Calculated properties

We ran DFT-LDA on Ti3VS3Se5 (space group P3m1) and found that its mean density of states in a window of roughly ±0.4 eV centred on E_F is 0.548 states/eV per atom, its spin polarisation in the vicinity of the Fermi level is -7.10 % and its highest spin moment of any atom is 0.563 μB. We ran vdW-DF-cx on PdIrCoY₄ (space group P2/m) and found that its mean density of states in a window of roughly ±0.4 eV centred on E_F is 0.594 states/eV per atom. We ran r2SCAN meta-GGA on ThSi2-type YSi₂ (space group I4₁/amd) and found that its mean density of states in a window of roughly ±0.4 eV centred on E_F is 0.397 states/eV per atom. We ran DFT (PBEsol) on ordered Nb₁.₅Ta₁.₅HfC₄ (space group P2/m) and found that its mean density of states in a window of roughly ±0.4 eV centred on E_F is 0.313 states/eV per atom. When Y₅O₇ (space group C2/m) (uniaxial strain ε = +3% along [010]) is calculated with r2SCAN meta-GGA, the mean density of states in a window of roughly ±0.4 eV centred on E_F is 0.154 states/eV per atom, the strain energy per atom is 9.239 meV atom⁻¹ and the σ_uniaxial (tensile > 0) is 7.142 GPa. When NiGe₂P₃ (space group Cm) is calculated with AM05, the mean density of states in a window of roughly ±0.4 eV centred on E_F is 0.274 states/eV per atom. When AlCo₂Si (space group Fm3̄m) (collinear AFM, moments changing sign from one (111) plane to the next) is calculated with OFR2, the mean density of states in a window of roughly ±0.4 eV centred on E_F is 0.771 states/eV per atom, the highest spin moment of any atom is 0.000 μB and the energy difference ΔE relative to the calculation started from ferromagnetic (FM) order is 88.05 meV per Co atom. When Au₇Ta₅ (space group C2/m) (with the lattice vectors of V₅Au₇) is calculated with PBEsol+SOC, the mean density of states in a window of roughly ±0.4 eV centred on E_F is 0.698 states/eV per atom. We ran DFT (PBEsol) on NiCr₅Nb₆ (space group Immm) (uniaxial strain ε = -3.6% along [001]) and found that its mean density of states in a window of roughly ±0.4 eV centred on E_F is 0.937 states/eV per atom, its strain energy per atom is 9.186 meV atom⁻¹ and its σ_uniaxial (tensile > 0) is -5.926 GPa. We ran HLE17 on WTiS₂Se₂ (space group P3̄m1) (with the lattice vectors of NbWS₂Se₂) and found that its mean density of states in a window of roughly ±0.4 eV centred on E_F is 0.351 states/eV per atom. When WHfO₄ (space group P4/nmm) ((001)-plane biaxial strain: +2%, cell clamped out of plane) is calculated with DFT-LDA, the mean density of states in a window of roughly ±0.4 eV centred on E_F is 0.681 states/eV per atom. We ran r2SCAN+rVV10 on CuPd₂Sc₃ (space group P3̄m1) (with the lattice vectors of Sc₃Au₂Cu) and found that its mean density of states in a window of roughly ±0.4 eV centred on E_F is 0.681 states/eV per atom. When W₃TiS₇Se (space group P3m1) is calculated with DFT-LDA, the mean density of states in a window of roughly ±0.4 eV centred on E_F is 0.149 states/eV per atom. We ran GAM on AlIn₂N₂P (space group P3m1) and found that its mean density of states in a window of roughly ±0.4 eV centred on E_F is 0.045 states/eV per atom. We ran WC on Ti₂VSi₃C₆ (space group P3m1) and found that its mean density of states in a window of roughly ±0.4 eV centred on E_F is 0.308 states/eV per atom. We ran DFT (PBEsol) on ordered CaAu₅Al₀.₅Ga₀.₅ (space group P4̄m2) and found that its mean density of states in a window of roughly ±0.4 eV centred on E_F is 0.355 states/eV per atom. When Fe2Ga2O5 (space group P-3m1) (spins alternating (11-20) planes) is calculated with HSE06 hybrid DFT, the mean density of states in a window of roughly ±0.4 eV centred on E_F is 0.151 states/eV per atom and the highest spin moment of any atom is 3.620 μB. When Au₄ScAs₂ (space group P4₂/mnm) (with the lattice vectors of ScCu₄As₂) is calculated with optPBE-vdW, the mean density of states in a window of roughly ±0.4 eV centred on E_F is 0.318 states/eV per atom. When AlIrNbLi (space group P4̄2m) is calculated with r2SCAN meta-GGA, the mean density of states in a window of roughly ±0.4 eV centred on E_F is 0.197 states/eV per atom and the relative energy vs. F4̄3m ordering is 139.2 meV atom⁻¹. When BiAg₆SbO₈ (space group R3) is calculated with DFT (PBEsol), the mean density of states in a window of roughly ±0.4 eV centred on E_F is 0.428 states/eV per atom. We ran WC on SnCd₂La₅ (space group I4/mcm) (ε_biax = -2.4% in the (001) plane) and found that its mean density of states in a window of roughly ±0.4 eV centred on E_F is 1.429 states/eV per atom. When Sn₃WS₄Te₄ (space group P6̄m2) (with the lattice vectors of WMo₃S₄Te₄) is calculated with r2SCAN+D3(BJ), the mean density of states in a window of roughly ±0.4 eV centred on E_F is 0.408 states/eV per atom. When PtCoFe₉Mn (space group I4/mmm) (ordered I4/mmm structure with 100% unlike-atom pairs) is calculated with BEEF-vdW, the mean density of states in a window of roughly ±0.4 eV centred on E_F is 0.861 states/eV per atom, the spin polarisation in the vicinity of the Fermi level is -12.12 % and the highest spin moment of any atom is 2.698 μB. We ran HSE06+D3(BJ) on SnNbTiS₆ (space group P3̄1c) (with the lattice vectors of HfNbSnS₆) (remark: doubtful: the average over energy may be far from the value at the Fermi level itself, and can even change the other way) and found that its mean density of states in a window of roughly ±0.4 eV centred on E_F is 0.172 states/eV per atom. We ran TASK on In (space group R3̄m) and found that its mean density of states in a window of roughly ±0.4 eV centred on E_F is 0.344 states/eV per atom. We ran HSE06 hybrid DFT on Pt₄Zr₂HfGe₄ (space group Immm) (2 GPa) (remark: doubtful: the average over energy may be far from the value at the Fermi level itself, and can even change the other way) and found that its mean density of states in a window of roughly ±0.4 eV centred on E_F is 0.218 states/eV per atom. We ran DFT-LDA on ordered VSe₀.₂₅Te₁.₇₅ (space group P3m1) and found that its mean density of states in a window of roughly ±0.4 eV centred on E_F is 0.680 states/eV per atom, its spin polarisation in the vicinity of the Fermi level is -12.22 % and its highest spin moment of any atom is 0.772 μB. When NbMn3Pd12 (space group P4/mmm) is calculated with r2SCAN meta-GGA, the mean density of states in a window of roughly ±0.4 eV centred on E_F is 0.626 states/eV per atom, the spin polarisation in the vicinity of the Fermi level is -9.21 % and the highest spin moment of any atom is 4.182 μB. When MoNbSeTe₃ (space group P6̄m2) (uniaxial strain ε = -1.5% along [11̄00]) is calculated with vdW-DF-cx, the mean density of states in a window of roughly ±0.4 eV centred on E_F is 0.555 states/eV per atom. When V9Re4 (space group R-3m) is calculated with HSE06 hybrid DFT, the mean density of states in a window of roughly ±0.4 eV centred on E_F is 0.702 states/eV per atom. We ran r2SCAN meta-GGA on Co₇Mo₃W₂Nb (space group R3m) (ε_biax = -3.6% in the (0001) plane) and found that its mean density of states in a window of roughly ±0.4 eV centred on E_F is 1.060 states/eV per atom, its spin polarisation in the vicinity of the Fermi level is -22.64 %, its highest spin moment of any atom is 1.636 μB, its strain energy per atom is 48.50 meV atom⁻¹ and its mean in-plane stress (negative in compression) is -13.95 GPa. When CoPt2Ni3Si6 (space group P4mm) (-1% uniaxial strain along [110]) is calculated with LAK, the mean density of states in a window of roughly ±0.4 eV centred on E_F is 0.230 states/eV per atom.